| formula | case | theory | remark | result |
|---|---|---|---|---|
| isolated slab with 8 metal-atom layers built from bulk P21/c ZrO2 in the (-101) orientation | with 2 H2O taken up on each face per 35 Å² cell | r2SCAN+rVV10 | this method missed its lab check | surface energy (mean of both faces, relative to the crystal and free H2O at 0 K) 0.22 J/m2; energy change from the bare film (per H2O taken up, negative if favorable) -1.582 eV |
| isolated slab with 6 metal-atom layers built from bulk P21/c HfO2 in the (100) orientation | with 2 HCl taken up on each face per 27 Å² cell | HSE06 on r2SCAN+rVV10 geometries | not checked against measurements | surface energy (mean of both faces, relative to the crystal and free HCl at 0 K) -0.05 J/m2; energy relative to the bulk monoclinic (P21/c) phase and free HCl at 0 K -13.5 meV per cation; energy change from the bare film (per HCl taken up, negative if favorable) -1.587 eV |
| slab model of the orthorhombic Pca21 Hf0.5Zr0.5O2 (100) surface (free-standing, 4 cation layers) | polar axis c, Hf and Zr in alternate planes, with 2 × (O replaced by 2 F) on each face per 26 Å² cell | HSE06 on r2SCAN+rVV10 geometries | not checked against measurements | surface energy (mean of both faces, relative to the crystal and free HF and H2O at 0 K) -1.09 J/m2; energy relative to the bulk monoclinic (P21/c) phase and free HF and H2O at 0 K -368.1 meV per cation; energy of the crystal that it was cut from relative to the bulk monoclinic (P21/c) phase 66.5 meV per cation; energy change from the bare film (per O replaced by 2 F, taking up HF and giving off H2O, negative if favorable) -1.990 eV; vacuum level at the polarization's positive face minus that at its negative face -0.06 eV; change in ionisation energy from the bare film (from the bulk band edge, mean of both faces) 1.74 eV |